Simulation summary

## BaCaAg2As2 in C2/m, No. 12
DFT (r2SCAN) results
volume per atom: 24.9 A^3/atom

## Nb2B in R3m, No. 160
DFT (r2SCAN) results
density of states within about 0.2 eV of the Fermi energy: 0.669 states/eV per atom

## AgAl2O3I in Cm, No. 8
DFT (PBEsol) results
E_f: -1.89 eV atom⁻¹

## Ni6SbAs in Cmmm, No. 65
PET-OMat-S (machine-learned potential) results
remark: without LO-TO splitting
highest phonon wavenumber at q = 0 (without LO–TO splitting): 272 1/cm

## K2SrMgP2 in P-4m2, No. 115
DFT (PBEsol) results
bulk modulus B_0: 27 GPa

## Zn3SnS2Se2 in Cmmm, No. 65
PET-MAD-S 1.6 (machine-learned potential) results
E_f: -0.51 eV atom⁻¹

## Ba2AgCuTe2F2 in P-4m2
DFT (r2SCAN) results
a: 4.499 Å
lattice constant c: 9.529 Å
density: 6.365 g/cc
mean nearest-neighbour distance: 2.732 Å
minimum distance from Cu to its nearest neighbors: 2.795 Å
maximum first-shell bond length around copper: 2.795 Å

## GaSbO4 (gallium antimonate) in F-43m, No. 216
WC results
bulk modulus B_0: 82 GPa

## Zr3S2SeTe3 in R3, No. 146
r²SCAN+rVV10 results
elastic stiffness constant C33: 34.76 GPa
elastic stiffness constant C44: 10.68 GPa
VRH Poisson's ratio: 0.224

## ZnHg4Se5 in I-4m2
Stillinger-Weber (force field) results
volume per atom: 27.0 A^3/atom

## PtPdSn4 in P4/mmm, No. 123
HISS results
lowest zone-center optical phonon frequency (negative if imaginary): 67.24 1/cm

## MnCoPtNi in Pmmm, No. 47
r²SCAN+SOC results
calculated band gap: 0.00 eV

## Na2YSbTe4 in P2/m
DFT-LDA results
E_f: -0.91 eV atom⁻¹

## CsRbZn2P2 in P-3m1, No. 164
PET-OMat-S (machine-learned potential) results
volume per atom: 28.1 A^3/atom

## In4NP2Sb in P-4m2, No. 115
hybrid DFT (HSE06) results
Debye temperature from elastic wave velocities: 275.5 K

## Ta3TiVN5 in P3m1, No. 156
DFT (PBEsol) results
lowest zone-center optical phonon frequency (negative if imaginary): 82.24 1/cm
phonon contribution to the basal-plane electrical resistivity at 300 K: 21.81 μΩ·cm
phonon contribution to the c-axis resistivity at 300 K: 152.6 μΩ·cm
electron-phonon coupling parameter: 0.250
electron mean free path at 300 K: 12.84 nm

## Mg2ScZn6 in P6/mmm, No. 191
SevenNet-l3i5 (machine-learned potential) results
E_f: -0.20 eV atom⁻¹

## SrPtGe3 in I4mm, No. 107
HISS results
lowest zone-center optical phonon frequency (negative if imaginary): 97.30 1/cm

## MnSiO3 (manganese(II) metasilicate) in R-3, No. 148, -0.8% isotropic strain within the (0001) plane
HISS results
remark: without LO-TO splitting
highest phonon wavenumber at q = 0 (without LO–TO splitting): 839 1/cm

## CsZn2 in Imma, No. 74
DFT-LDA results
volume per atom: 33.5 A^3/atom

## TiPb in Cmcm, No. 63
r²SCAN+SOC results
density of states within about 0.2 eV of the Fermi energy: 0.581 states/eV per atom
mean magnitude of the group velocity on the Fermi surface: 2.050 10⁵ m/s

## BaTiSe3 (barium titanium selenide) in P4mm, No. 99
AM05 results
volume per atom: 25.2 A^3/atom

## HfZr2Ti3N6 in C2/m, No. 12
PET-OMat-S (machine-learned potential) results
volume per atom: 10.8 A^3/atom

## β-trisilicon tetranitride in P6_3/m, No. 176
DFT-LDA results
calculated band gap: 4.15 eV
measured: Si3N4 (amorphous): band gap = 5.0 eV (298 K)